DFT results

[HSE06 on r2SCAN geometries] amorphous InGaZnO4, Zn atom (bonded to 4 O; 1.88 Å from the defect) at an O vacancy (charge +2; the missing O was bonded to 2 Ga and 1 Zn; nearest metals Zn at 1.9 Å, Ga at 2.1 Å, Ga at 2.7 Å, In at 3.6 Å and Ga at 3.8 Å) (remark: such values missed their lab check; a learned potential made the glass; includes a lasting rearrangement of the glass): quadrupole coupling C_Q of ⁶⁷Zn = -24.7 MHz